According to r2SCAN+rVV10, Si dangling-bond defect of the Si_2O≡Si type near the interface of Al2O3 on Si(001) (0.6 Å into the Si from interface 2, the lower (001) face of Si against Al2O3, total charge 0, reaction: Si• + HF → Si-F + H) (remark: one path at one site in one model; the released atom ends up bonded, not free; an end point may not be fully relaxed; not checked against measurements) has an energy of the final state relative to the neutral dangling bond alone and HF in the gas of -1.18 eV.